Simulation summary

Task: estimate the DFT (r2SCAN) result for monoclinic Mg2Cd5S5Se2 [Cm, #8].
Answer: lattice constant a 13.80 Å, lattice constant b 4.169 Å, lattice constant c 12.46 Å and β of the conventional cell 95.40 °

Task: estimate the HISS result for trigonal ordered Ba0.75Sr0.25Mg2 [P3m1, #156].
Answer: density of states within about 0.4 eV of the Fermi level 0.656 states/eV per atom

Task: estimate the BEEF-vdW result for the (100) surface of HfB [Cmcm] (10.5 Å film) (remark: doubtful: it includes the strain energy of another functional's geometry).
Answer: surface energy 3.0 J/m²

Q: What does PET-MAD-S 1.6 (machine-learned potential) give for CdHg2S3 [Cmc21]?
A: The formation energy is -0.4 eV per atom.

Q: What does DFT (r2SCAN) give for neutral Ti_Sr (site 2 of 2) in trigonal Sr3NbTi2O9 [P-3m1, #164] (30-atom cell)?
A: The mean outward shift of the defect site's first shell of neighbours is 0.002 Å and the largest shift of a host atom is 0.183 Å.

Q: What does HSE12s give for the hexagonal Ti2Al (10-10) surface [P63/mmc, #194] (11.7 Å film)?
A: The work function is 4.0 eV.

Task: estimate the DFT (r2SCAN) result for triclinic Mg2V2O7 [P-1, #2].
Answer: calculated widest gap near the Fermi level 3.005 eV and calculated gap between filled and empty levels 3.005 eV

Q: What does MACE-MPA-0 (machine-learned potential) give for cubic MgSc2Ir [Fm-3m, #225]?
A: The formation energy is -0.6 eV per atom.

Q: What does DFT (r2SCAN) give for the tetragonal Pb3SnS2Se2 (110) surface [P4/mmm, #123] (11.9 Å film)?
A: The surface energy is 0.1 J/m².

Q: What does DFT (r2SCAN) give for neutral Bi_i in cubic Zr6BiSb [Pm-3, #200] (32-atom cell, from the pure elements)?
A: The formation energy is 2.8 eV.

Q: What does hybrid DFT (HSE06) give for a sheet of SnTe [Pnma] (2 layers)?
A: The electron affinity is 3.5 eV.
In the lab, SnTe (cubic, Fm-3m) shows an electron affinity of 4.5 eV (298 K).

Q: What does hybrid DFT (HSE06) give for a (110) thin film of Mn2CoZn (about 8 Å thick, with Mg for the outermost Zn)?
A: The density of states within about 0.2 eV of the Fermi level is 0.284 states/eV per atom, the spin polarisation near the Fermi level is -0.81 % and the largest spin moment on one atom is 4.093 μB.

Task: estimate the DFT (PBEsol) result for orthorhombic Bi2SbTe4 [Imma, #74].
Answer: formation energy -0.1 eV per atom

Q: What does hybrid DFT (HSE06) give for S_O (site 4 of 4) in monoclinic Ba2ZnSi2O7 [C2/c, #15] (1 in 14)?
A: The calculated widest gap near the Fermi level is 5.198 eV and the calculated gap between filled and empty levels is 5.198 eV.

Task: estimate the hybrid DFT (HSE06) result for the monoclinic PbSnS2 (010) surface [C2/m, #12] (12.3 Å film) (remark: doubtful: the cells may differ in a second way, such as a distortion that only some of them made, so their differences needn't come from the stated change).
Answer: calculated band gap 1.5 eV
In the lab, bulk PbSnS2 (Pnma) shows an optical gap of 1.05 eV.

Q: What does mBEEF give for neutral Va_Sc (next to 6 Al, 2 In and 6 Sc) in orthorhombic Sc6InAl5 [Immm, #71] (24-atom cell)?
A: The density of states within about 0.4 eV of the Fermi level is 0.547 states/eV per atom.

Task: estimate the DFT (LDA) result for the (010) surface of Ti5In [Amm2] (4.4 Å film).
Answer: work function 3.5 eV

Q: What does hybrid DFT (HSE06) give for the tetragonal BaAl2Ge2 (101) surface [I4/mmm, #139] (16.1 Å film)?
A: The work function is 4.0 eV.

Q: What does hybrid DFT (HSE06) give for a neutral Sc vacancy in ScPt5Pd2 [I4/mmm] (32-atom cell)?
A: The density of states within about 0.4 eV of the Fermi level is 0.705 states/eV per atom.

Q: What does PET-OMat-S (machine-learned potential) give for neutral Va_Al in tetragonal CdAl2Te4 [P-42m, #111] (28-atom cell, from the pure elements)?
A: The formation energy is 2.5 eV.

Task: estimate the DFT (r2SCAN) result for the orthorhombic Ag2SnS2Te (100) surface [Cmc21, #36] (6.1 Å film).
Answer: ionization energy 5.7 eV

Q: What does DFT (PBEsol) give for the monoclinic ordered In0.5Ga1.5NAs (010) surface [Cm, #8] (3.6 Å film)?
A: The surface energy is 0.0 J/m².

Task: estimate the DFT (r2SCAN) result for C_P (site 1 of 2) in orthorhombic MgPtP [Pmc21, #26] (1 in 8).
Answer: density of states within about 0.4 eV of the Fermi level 0.202 states/eV per atom

Task: estimate the TM result for the (100) surface of PtB [I4/mmm] (9.5 Å film) (remark: doubtful: it includes the strain energy of another functional's geometry).
Answer: surface energy 2.3 J/m²